Calculated properties

low-density a-InGaZnO₄ model with ρ = 5.53 g·cm⁻³, O atom (bonded to 2 In and 1 Ga at 1.91 to 2.13 Å), defect-free, quenched sample 6
functional: DFT-r2SCAN
remark: such values missed their lab check; a learned potential made the glass
¹⁷O quadrupolar coupling constant C_Q: 4.78 MHz
asymmetry η_Q of the quadrupole coupling tensor: 0.15

a-InGaO (In:Ga = 1:5), O atom (bonded to 3 Ga; 3.00 Å from the defect) at an O vacancy holding one H (charge +1; as H on metal; the missing O was bonded to 1 In and 2 Ga; nearest metals Ga at 1.8 Å, In at 2.2 Å, Ga at 2.3 Å, Ga at 3.4 Å and Ga at 3.7 Å)
functional: HSE06 on r²SCAN geometries
remark: such values missed their lab check; a learned potential made the glass
¹⁷O quadrupolar coupling constant C_Q: 5.48 MHz

amorphous oxide with a metal composition of In:Ga:Zn = 2:2:1, O atom (bonded to 2 Ga and 1 Zn; 2.82 Å from the defect) at interstitial H (charge +1; as a hydroxyl; nearest metals Zn at 2.4 Å, Zn at 2.6 Å, In at 2.7 Å, In at 2.7 Å and In at 2.8 Å)
functional: HSE06 on r²SCAN geometries
remark: such values missed their lab check; a learned potential made the glass
¹⁷O quadrupolar coupling constant C_Q: 5.95 MHz

amorphous oxide with a metal composition of In:Ga:Zn = 2:1:1, O atom (bonded to 1 In and 3 Zn at 1.94 to 2.18 Å), defect-free, quenched sample 3
functional: LAK on r²SCAN geometries
remark: such values missed their lab check; a learned potential made the glass
¹⁷O quadrupolar coupling constant C_Q: -1.73 MHz

a-InGaO (In:Ga = 2:1), O atom (bonded to 3 In and 1 Ga at 2.07 to 2.23 Å), defect-free, quenched sample 2
functional: DFT-r2SCAN
remark: such values missed their lab check; a learned potential made the glass
¹⁷O quadrupolar coupling constant C_Q: -2.15 MHz
asymmetry η_Q of the quadrupole coupling tensor: 0.70

amorphous oxide with a metal composition of In:Ga:Zn = 3:1:2, O atom (bonded to 2 In and 2 Zn; 2.98 Å from the defect) at interstitial H (charge -1; as a hydroxyl; nearest metals Ga at 2.3 Å, In at 2.7 Å, In at 2.7 Å, Zn at 3.1 Å and In at 3.2 Å)
functional: HSE06 on r²SCAN geometries
remark: such values missed their lab check; a learned potential made the glass; metals trap two of the electrons, and in HSE06 such forms are almost never as stable as charge +1; includes a lasting rearrangement of the glass
¹⁷O quadrupolar coupling constant C_Q: 3.30 MHz

a-InGaO (In:Ga = 1:1), O atom (neighbours Ga at 1.82 Å (which has 4 O), In at 2.10 Å (3 O), In at 2.13 Å (5 O); 2.24 Å from the defect) at an O vacancy holding one H (charge -1; as H on metal; the missing O was bonded to 2 In and 1 Ga; nearest metals Ga at 1.7 Å, In at 2.3 Å, In at 2.4 Å, Ga at 3.1 Å and In at 3.2 Å)
functional: LAK on r²SCAN geometries
remark: such values missed their lab check; a learned potential made the glass; metals trap two of the electrons, and in HSE06 such forms are almost never as stable as charge +1
¹⁷O quadrupolar coupling constant C_Q: 4.34 MHz
asymmetry η_Q of the quadrupole coupling tensor: 0.28

amorphous oxide with a metal composition of In:Ga:Zn = 1:3:2, O atom (bonded to 1 In and 2 Ga; 3.63 Å from the defect) at interstitial H (charge -1; as a hydroxyl; nearest metals Ga at 2.3 Å, Zn at 2.5 Å, Ga at 2.8 Å, Zn at 2.8 Å and Ga at 2.9 Å)
functional: LAK on r²SCAN geometries
remark: such values missed their lab check; a learned potential made the glass; metals trap two of the electrons, and in HSE06 such forms are almost never as stable as charge +1; the sign means little, as η is near 1
¹⁷O quadrupolar coupling constant C_Q: -2.92 MHz

amorphous In-Zn oxide (In:Zn = 1:3), O atom (bonded to 1 In and 3 Zn at 1.96 to 2.14 Å), defect-free, quenched sample 2
functional: DFT-r2SCAN
remark: such values missed their lab check; a learned potential made the glass
¹⁷O quadrupolar coupling constant C_Q: -1.35 MHz
asymmetry η_Q of the quadrupole coupling tensor: 0.81

non-crystalline In₂O₃, O atom (bonded to 3 In; 3.25 Å from the defect) at an O vacancy (charge +2; the missing O was bonded to 3 In; nearest metals In at 2.1 Å, In at 2.1 Å, In at 2.3 Å, In at 3.5 Å and In at 3.6 Å)
functional: LAK on r²SCAN geometries
remark: such values missed their lab check; a learned potential made the glass; includes a lasting rearrangement of the glass
¹⁷O quadrupolar coupling constant C_Q: 5.10 MHz

amorphous oxide with a metal composition of In:Ga:Zn = 1:1:2, O atom (bonded to 2 In and 2 Zn; 2.63 Å from the defect) at an O vacancy (charge +2; the missing O was bonded to 3 In and 1 Zn; nearest metals In at 2.1 Å, In at 2.2 Å, Zn at 2.4 Å, In at 2.8 Å and Zn at 3.5 Å)
functional: HSE06 on r²SCAN geometries
remark: such values missed their lab check; a learned potential made the glass; includes a lasting rearrangement of the glass
¹⁷O quadrupolar coupling constant C_Q: -3.62 MHz

amorphous In-Zn oxide (In:Zn = 1:2), O atom (bonded to 3 In and 2 Zn at 2.05 to 2.33 Å), defect-free, quenched sample 1
functional: LAK on r²SCAN geometries
remark: such values missed their lab check; a learned potential made the glass
¹⁷O quadrupolar coupling constant C_Q: -2.35 MHz

amorphous In-Ga oxide (In:Ga = 3:1), O atom (bonded to 4 In; 3.49 Å from the defect) at an O vacancy (charge 0; the missing O was bonded to 3 In and 1 Ga; nearest metals Ga at 1.6 Å, In at 1.9 Å, In at 2.4 Å, In at 2.5 Å and In at 3.7 Å)
functional: HSE06 on r²SCAN geometries
remark: such values missed their lab check; a learned potential made the glass
¹⁷O quadrupolar coupling constant C_Q: 1.72 MHz

amorphous oxide with a metal composition of In:Ga:Zn = 5:1:6, O atom (bonded to 2 In, 1 Ga and 1 Zn; 3.16 Å from the defect) at an O vacancy holding one H (charge -1; as H on metal; the missing O was bonded to 3 In; nearest metals In at 1.9 Å, In at 2.2 Å, In at 2.4 Å, In at 2.5 Å and Ga at 3.6 Å)
functional: DFT-r2SCAN
remark: such values missed their lab check; a learned potential made the glass; it may ionize in a larger cell; metals trap two of the electrons, and in HSE06 such forms are almost never as stable as charge +1; includes a lasting rearrangement of the glass
¹⁷O quadrupolar coupling constant C_Q: -2.81 MHz
asymmetry η_Q of the quadrupole coupling tensor: 0.80

amorphous In-Zn oxide (In:Zn = 5:1), O atom (bonded to 3 In; to 4 In without the defect; 3.20 Å from the defect) at interstitial H (charge -1; as H on metal; nearest metals In at 1.9 Å, In at 2.0 Å, In at 2.7 Å, In at 2.9 Å and In at 3.4 Å)
functional: LAK on r²SCAN geometries
remark: such values missed their lab check; a learned potential made the glass; usually not the lowest form at this charge; includes a lasting rearrangement of the glass
¹⁷O quadrupolar coupling constant C_Q: 3.53 MHz

amorphous Ga-Zn oxide (Ga:Zn = 1:2), O atom (bonded to 2 Ga and 1 Zn at 1.83 to 1.96 Å), defect-free, quenched sample 2
functional: DFT-r2SCAN
remark: such values missed their lab check; a learned potential made the glass
¹⁷O quadrupolar coupling constant C_Q: 5.82 MHz
asymmetry η_Q of the quadrupole coupling tensor: 0.33

a-InZnO (In:Zn = 1:1), O atom (bonded to 3 In; to 3 In and 1 Zn without the defect; 2.98 Å from the defect) at an O vacancy holding one H (charge -1; as H on metal; the missing O was bonded to 2 In and 1 Zn; nearest metals In at 1.6 Å, In at 1.8 Å, Zn at 2.3 Å, In at 3.2 Å and In at 3.3 Å)
functional: HSE06 on r²SCAN geometries
remark: such values missed their lab check; a learned potential made the glass; the structure isn't a minimum in HSE06; it may ionize in a larger cell; metals trap two of the electrons, and in HSE06 such forms are almost never as stable as charge +1
¹⁷O quadrupolar coupling constant C_Q: 4.89 MHz

amorphous oxide with a metal composition of In:Ga:Zn = 3:2:1, O atom (bonded to 4 In at 2.10 to 2.26 Å), defect-free, quenched sample 2
functional: DFT-r2SCAN
remark: such values missed their lab check; a learned potential made the glass
¹⁷O quadrupolar coupling constant C_Q: 2.67 MHz
asymmetry η_Q of the quadrupole coupling tensor: 0.40

amorphous oxide with a metal composition of In:Ga:Zn = 1:2:1, O atom (bonded to 1 In and 2 Ga; 2.72 Å from the defect) at an O vacancy holding one H (charge +1; as H on metal; the missing O was bonded to 1 In and 2 Ga; nearest metals Ga at 1.9 Å, In at 2.0 Å, Ga at 2.9 Å, In at 3.1 Å and Zn at 3.3 Å)
functional: HSE06 on r²SCAN geometries
remark: such values missed their lab check; a learned potential made the glass; includes a lasting rearrangement of the glass
¹⁷O quadrupolar coupling constant C_Q: 5.08 MHz

a-InGaO (In:Ga = 1:2), O atom (bonded to 1 In and 2 Ga; 2.47 Å from the defect) at interstitial H (charge -1; as H on metal; nearest metals In at 1.9 Å, In at 1.9 Å, Ga at 2.7 Å, Ga at 2.8 Å and Ga at 3.3 Å)
functional: DFT-r2SCAN
remark: such values missed their lab check; a learned potential made the glass; usually not the lowest form at this charge
¹⁷O quadrupolar coupling constant C_Q: 5.52 MHz
asymmetry η_Q of the quadrupole coupling tensor: 0.61

amorphous Ga-Zn oxide (Ga:Zn = 1:1), O atom (bonded to 2 Ga and 1 Zn; 3.27 Å from the defect) at an O vacancy (charge +2; the missing O was bonded to 1 Ga and 2 Zn; nearest metals Ga at 1.8 Å, Zn at 2.1 Å, Zn at 2.2 Å, Ga at 3.2 Å and Zn at 3.5 Å)
functional: DFT-r2SCAN
remark: such values missed their lab check; a learned potential made the glass; the sign means little, as η is near 1
¹⁷O quadrupolar coupling constant C_Q: -4.86 MHz
asymmetry η_Q of the quadrupole coupling tensor: 0.91